Simulation summary

[rVV10] W2Mo3S2Se8 (Cm): computed VBM–CBM gap = 0.83 eV
[LDA+U] spinel GeCu2O4 (I41/amd), Ga substituting for Ge, 1 in 4: computed largest Eg near the Fermi energy = 0.574 eV, computed HOMO-LUMO gap = 0.000 eV
[PBEsol+D3] Sr₂TeH₂ (I4/mmm): hole effective mass (harmonic mean over directions) = 0.617 m0
[GGA-PBEsol] MgGa₂, (0001)-oriented film, about 10 Å thick (remark: doubtful): electronic density of states near the Fermi level (within about 0.2 eV) = 0.444 states/eV per atom
[PET-OMat-S (machine-learned potential)] Mg₂Cd₃Se₅ (Cm), substitutional Sb on the Se site (SbSe) (site 1 of 5), 1 in 15: substitution energy E_sub = 2.27 eV
[DFT-LDA] MnFe₂Ga (Fm3̄m), (110) slab, 7.9 Å film (remark: not the ground state): work function φ = 4.86 eV
[GGA-PBEsol] Mg₃BN₃ (P4/mmm), (110) slab, 8.7 Å film: computed VBM–CBM gap = 0.53 eV
[GGA-PBEsol] Ga₄Al₂PBi₄Sb (P1): computed VBM–CBM gap = 0.00 eV